DFT results

Compound & Space group & Case & Method & Remark & Ionization potential [eV] \\
\hline
BaYCuSe$_{3}$(010) surface & Cmcm & Ba termination above 2 Se, from the bulk band edges & r²SCAN+rVV10 & - & 2.5 \\
Ba(OH)Br(100) surface & Pnma & Br termination above O, from the bulk band edges & HSE06 & - & 7.8 \\
BeZnSn$_{2}$As$_{4}$(001) surface & I-4 & half a plane of As termination above BeSn, from the bulk band edges & r2SCAN & - & 5.2 \\
BaGa$_{2}$O$_{4}$(010) surface & Cmc2$_{1}$ & O termination above 2 Ga, from the bulk band edges & HSE06 & - & 8.0 \\
BaLaBS$_{4}$(10-1) surface & P2$_{1}$/m & B termination above S, from the bulk band edges & HSE06 & - & 5.5 \\
Y$_{3}$VO$_{7}$(110) surface & C222$_{1}$ & O termination above O and O, from the bulk band edges & r2SCAN & - & 6.5 \\
CdIn$_{4}$P$_{4}$S(11-20) surface & R3m & CdIn$_{4}$P$_{4}$S termination above CdIn$_{4}$P$_{4}$S, from the bulk band edges & r²SCAN+rVV10 & - & 5.4 \\
BiScMoO6 & P-31c & (11-24) surface, ending in O over O and BiScMoO2, from the bulk band edges & r2SCAN & - & 6.2 \\
Nd$_{2}$Mn$_{3}$Sb$_{4}$S$_{12}$(-131) surface & P-1 & S termination above NdSb, from the bulk band edges & r2SCAN & 4f levels left out & 4.7 \\
Sr(OH)$_{2}$(100) surface & Pnma & H termination above H and O, from the bulk band edges & r2SCAN & - & 5.2 \\
BeP$_{2}$(110) surface & C2/c & 2 P termination above BeP, from the bulk band edges & r2SCAN & - & 5.7 \\
hexagonal YGaO$_{3}$(11-20) surface & P6$_{3}$cm & O termination above Ga$_{3}$O$_{5}$, from the bulk band edges & HSE06 & - & 7.1 \\
La$_{3}$Y$_{13}$O$_{24}$(21-1) surface & C2 & 3 O termination above 6 O, from the bulk band edges & r2SCAN & - & 5.8 \\
suredaite (PbSnS$_{3}$) & - & (100) surface, Pb termination above S (out of SnS), S, Sn (out of SnS), S, Pb and S, from the bulk band edges & r²SCAN+rVV10 & - & 4.4 \\
MgRhF6 & R-3 & (01-12) surface, ending in half a plane of F over 2 F and MgRh, from the bulk band edges & HSE06 & - & 10.3 \\
orthorhombic Ru$_{2}$Ge$_{3}$(110) surface & - & Ge termination above Ge and 2 Ru, from the bulk band edges & HSE06 & - & 4.4 \\
BaMg$_{2}$Sb$_{2}$(101) surface & I4/mmm & half a plane of Ba termination above Mg, from the bulk band edges & HSE06 & - & 2.9 \\
LaP$_{5}$(001) surface & P2$_{1}$/m & La termination above 2 P, from the bulk band edges & r2SCAN & - & 3.5 \\
YScO$_{3}$(0001) surface & R-3 & Y termination above 3 O, from the bulk band edges & HSE06 & - & 4.6 \\
Mg(BF$_{4}$)F(110) surface & C2/c & half a plane of F termination above B, half a plane of F and 2 F, from the bulk band edges & r2SCAN & - & 10.9 \\
Ba$_{5}$Ir$_{2}$O$_{10}$(110) surface & C222$_{1}$ & half a plane of Ba$_{4}$O$_{2}$ termination above O, from the bulk band edges & HSE06 & - & 4.2 \\
BaFeSi$_{4}$O$_{10}$(001) surface & P2$_{1}$2$_{1}$2 & Ba termination above 2 O, from the bulk band edges & r²SCAN+U & - & 3.5 \\
La4O4Se2S & Amm2 & (010) surface, ending in S (out of La4O4Se2S) over La4O4S (out of La4O4Se2S) and La4O4Se2S, from the bulk band edges & r2SCAN & - & 5.0 \\
SrLaMnTaO$_{6}$(010) surface & Pc & O termination above O, from the bulk band edges & r²SCAN+U & - & 5.1 \\
Fe$_{2}$GeO$_{4}$(110) surface & I4$_{1}$/a & half a plane of Fe$_{2}$O$_{4}$ termination above Ge, from the bulk band edges & r²SCAN+U & - & 6.3 \\
Mg5TeSe4 & I-4m2 & (001) surface, ending in half a plane of Mg over Se, Mg, Se, Mg, Se, Mg and Se, from the bulk band edges & r²SCAN+rVV10 & - & 5.5 \\
Ba$_{3}$(AsO$_{4}$)$_{2}$(01-12) surface & R-3m & O termination above Ba, from the bulk band edges & r2SCAN & - & 6.2 \\
Ba$_{5}$SrO$_{6}$(10-1) surface & C2/m & Ba$_{5}$SrO$_{6}$ termination above Ba$_{5}$SrO$_{6}$, from the bulk band edges & r2SCAN & - & 3.4 \\
CuPt-type InGaP$_{2}$(01-18) surface & - & InGaP termination above P, from the bulk band edges & r2SCAN & - & 5.2 \\
SrZn(CO$_{3}$)$_{2}$(10-14) surface & R-3 & O termination above O and C, from the bulk band edges & HSE06 & - & 7.4 \\
Ba$_{3}$Ta$_{6}$Si$_{4}$O$_{26}$(0001) surface & P-62m & Ba$_{3}$O$_{3}$ termination above 6 O, from the bulk band edges & r2SCAN & - & 3.7 \\
euclase (BeAlSiO$_{4}$(OH)) & - & (001) surface, H termination above O, from the bulk band edges & HSE06 & - & 8.9 \\